Calculated properties

When O vacancy in SrHfO3 [Pnma] (site 4c at 0.48 0.25 0.57) is calculated with DD-RSH-CAM (remark: further charges may be stable), the emission width at 300 K (hole capture at charge +1) is 0.65 eV.
We ran DFT-r2SCAN on a (001)-oriented surface of stoiberite (V2Cu5O10) (top layer Cu, then 2 O, CuO and CuVO, from the bulk band edges) and found that its ionization energy is 6.24 eV.
When Ba on the Rb site in VCu2RbS4 [No. 40] is calculated with r²SCAN with HSE06 band edges (remark: further charges may be stable), the unpaired electrons (charge +1) is 0.00 and the unpaired electrons (charge 0) is 1.
When Mn migration by the interstitial mechanism in HfO2 (polar orthorhombic, charge 0, unpaired electrons: 1) is calculated with RPA+ on r²SCAN's orbitals (remark: If the spin changes on the way, to 3 unpaired electrons, the barrier in r2SCAN could be as low as 1.61 eV; If the spin changes on the way, to 3 unpaired electrons, the barrier in HSE06 could be as low as 1.47 eV; this method missed its lab check), the migration barrier (along [0 0 1]) is 2.50 eV.
When the CoGdSi2 (001) surface [No. 63] (top layer CoGdSi2, then CoGdSi2) is calculated with DFT-r2SCAN, the surface energy is 1.53 J/m².
When dilute Sr on the Ti site in B1 TiC is calculated with DFT-r2SCAN (remark: with a chemical potential of -1.96 eV for the replaced atom), the heat of solution from its element is 6.69 eV.
We ran r²SCAN with HSE06 band edges on H in an interstitial position in Au2BaP4 [No. 70] (at the allowed chemical potentials that minimize its formation energy) (remark: further charges may be stable) and found that its formation energy with Fermi level in mid gap is 1.10 eV.
We ran r²SCAN with HSE06 band edges on Se vacancy in Ga2SiSe [I-42d] (remark: further charges may be stable) and found that its zero phonon line (electron capture at charge +2) is 1.11 eV, its relaxation energy (electron capture at charge +2) is 0.21 eV, its mean phonon energy (electron capture at charge +2) is 13 meV, its lower bound on the Huang Rhys factor (electron capture at charge +2) is 16.2, its classical barrier to nonradiative capture (electron capture at charge +2) is 0.96 eV and its emission peak if radiative (electron capture at charge +2) is 0.90 eV.
We ran DFT-r2SCAN on the (021) surface of Dy3Fe2Si3 [Cmcm] (ending in Si over Dy and, on the other side, ending in Si over DyFe) and found that its mean surface energy is 1.43 J/m² and its mean tensile surface stress averaged over directions is 0.6 N/m.
We ran DFT-r2SCAN on the (100) surface of CaBiO(PO4) [P-1] (ending in BiO2 over O) and found that its surface energy is 0.57 J/m².
When N on the C site in SiC [No. 156] (site at 0 0 0.55, multiplicity 1, Wyckoff letter a) is calculated with DD-RSH-CAM, the transition level above valence band (+1/0) is 2.81 eV and the transition level below conduction band (+1/0) is 0.05 eV. Measurements on SiC (4H, P63mc) find a defect level below the conduction band of 109 meV, or 0.109 eV (single crystal, for N, donor, cubic site, N_D 1.5e17 cm-3, Hall effect) and a defect level below the conduction band of 126 meV, or 0.126 eV (for N, 298 K, donor, cubic site).
We ran r²SCAN with HSE06 band edges on O vacancy in Li2Mg2P3O9N [P213] (site 12b at 0.01 0.89 0.21) (remark: further charges may be stable) and found that its unpaired electrons (charge +2) is 0.00, its unpaired electrons (charge 0) is 0.00, its unpaired electrons (charge -1) is 1 and its unpaired electrons (charge -2) is 0.00.